Simulation summary

compound & space group & functional & result \\
\hline
TaW$_{4}$Mo & No. 11 & r2SCAN & ρλ figure of merit along the worst transport axis 11.2 ×10⁻¹⁶ Ω m² \\
Ca$_{2}$AuZn$_{3}$Ge$_{4}$ & No. 115 & r2SCAN & ρλ figure of merit along the worst transport axis 55.0 ×10⁻¹⁶ Ω m² \\
Ti$_{3}$AsN & No. 63 & r2SCAN & ρλ figure of merit along the worst transport axis 33.0 ×10⁻¹⁶ Ω m² \\
Sc$_{3}$SiC & No. 127 & r2SCAN & ρλ figure of merit along the worst transport axis 22.4 ×10⁻¹⁶ Ω m² \\
Ba$_{8}$SrPt$_{4}$ & No. 12 & r2SCAN & ρλ figure of merit along the worst transport axis 79.0 ×10⁻¹⁶ Ω m² \\
Y2PSe & Pmmn & r2SCAN & ρλ figure of merit along the worst transport axis 42.7 ×10⁻¹⁶ Ω m² \\
SrRhPtAl$_{5}$ & No. 44 & r2SCAN & ρλ figure of merit along the worst transport axis 20.1 ×10⁻¹⁶ Ω m² \\
CeCuCd & P-62m & r2SCAN & ρλ figure of merit along the worst transport axis 21.3 ×10⁻¹⁶ Ω m²; degree of transport spin polarisation -21 % \\
Hf$_{4}$AuZn & No. 123 & r2SCAN & ρλ figure of merit along the worst transport axis 26.9 ×10⁻¹⁶ Ω m² \\
Ba$_{2}$Pd$_{4}$AgGa$_{3}$ & No. 115 & r2SCAN & ρλ figure of merit along the worst transport axis 30.6 ×10⁻¹⁶ Ω m² \\
VW$_{4}$Mo$_{2}$ & No. 2 & r2SCAN & ρλ figure of merit along the worst transport axis 10.3 ×10⁻¹⁶ Ω m² \\
Zr$_{4}$FePt & No. 124 & r2SCAN & ρλ figure of merit along the worst transport axis 19.3 ×10⁻¹⁶ Ω m²; degree of transport spin polarisation 14 % \\
ThPa$_{2}$Fe & No. 63 & r2SCAN & ρλ figure of merit along the worst transport axis 16.6 ×10⁻¹⁶ Ω m² \\
Co$_{4}$Ni$_{5}$ & No. 87 & r2SCAN & ρλ figure of merit along the worst transport axis 10.0 ×10⁻¹⁶ Ω m²; degree of transport spin polarisation 65 % \\
TaNbWMn & No. 99 & r2SCAN & ρλ figure of merit along the worst transport axis 9.95 ×10⁻¹⁶ Ω m² \\
Ni$_{2}$RuInB & No. 123 & r2SCAN & ρλ figure of merit along the worst transport axis 36.3 ×10⁻¹⁶ Ω m² \\
Sc5In2Te2 & Cmce & r2SCAN & ρλ figure of merit along the worst transport axis 56.0 ×10⁻¹⁶ Ω m²; degree of transport spin polarisation 100 % \\
ordered Ni$_{3}$Ge$_{0.5}$Si$_{0.5}$ & No. 123 & r2SCAN & ρλ figure of merit along the worst transport axis 24.8 ×10⁻¹⁶ Ω m² \\
Nb2MoIr & P4/mmm & r2SCAN & ρλ figure of merit along the worst transport axis 9.55 ×10⁻¹⁶ Ω m² \\
Pd$_{2}$ZrTe$_{3}$ & No. 11 & r2SCAN+rVV10 & ρλ figure of merit along the worst transport axis 77.6 ×10⁻¹⁶ Ω m² \\
HfCrAl$_{6}$ & No. 123 & r2SCAN & ρλ figure of merit along the worst transport axis 18.7 ×10⁻¹⁶ Ω m²; degree of transport spin polarisation -33 % \\
Mn2FeS4 & Imma & r2SCAN & ρλ figure of merit along the worst transport axis 79.3 ×10⁻¹⁶ Ω m²; degree of transport spin polarisation 100 % \\
Y$_{2}$RhSn$_{4}$ & No. 38 & r2SCAN & ρλ figure of merit along the worst transport axis 39.2 ×10⁻¹⁶ Ω m² \\
Sr2Mg3 & Fdd2 & r2SCAN & ρλ figure of merit along the worst transport axis 29.7 ×10⁻¹⁶ Ω m² \\
Ti5AuIn4 & P4/mmm & r2SCAN & ρλ figure of merit along the worst transport axis 229 ×10⁻¹⁶ Ω m² \\
YAgZnGa$_{2}$ & No. 119 & r2SCAN & ρλ figure of merit along the worst transport axis 15.8 ×10⁻¹⁶ Ω m² \\
Mg4Pd2PtAu & R-3m & r2SCAN & ρλ figure of merit along the worst transport axis 9.71 ×10⁻¹⁶ Ω m² \\
CeIn2 & Imma & r2SCAN & ρλ figure of merit along the worst transport axis 33.5 ×10⁻¹⁶ Ω m²; degree of transport spin polarisation -6 % \\
CaTi$_{2}$Ir$_{3}$ & No. 123 & r2SCAN & ρλ figure of merit along the worst transport axis 25.4 ×10⁻¹⁶ Ω m² \\
CaYPd$_{2}$Ga$_{2}$ & No. 164 & r2SCAN & ρλ figure of merit along the worst transport axis 17.4 ×10⁻¹⁶ Ω m² \\
Ni$_{4}$IrCu & No. 12 & r2SCAN & ρλ figure of merit along the worst transport axis 10.6 ×10⁻¹⁶ Ω m²; degree of transport spin polarisation 40 % \\
Ca$_{2}$Ag$_{7}$Al$_{3}$ & No. 10 & r2SCAN & ρλ figure of merit along the worst transport axis 19.2 ×10⁻¹⁶ Ω m² \\